crystal	symmetry	case	method	result
Ni3In	P63/mmc	sodium-on-indium substitution, sublattice concentration 1/6	PBEsol	density of states within about 0.4 eV of the Fermi level 1.183 states/eV per atom; largest spin moment on one atom 0.287 μB
HfNi2Ru4Zn	Amm2	-	HSE06	density of states within about 0.4 eV of the Fermi level 0.629 states/eV per atom; shear modulus (Hill average) 76.72 GPa; Young's modulus (Hill average) 205.5 GPa; highest zone-centre vibration of the computed cell 249.2 cm⁻¹; Poisson's ratio (Hill average) 0.340; longitudinal speed of sound in a polycrystal 5.197 km/s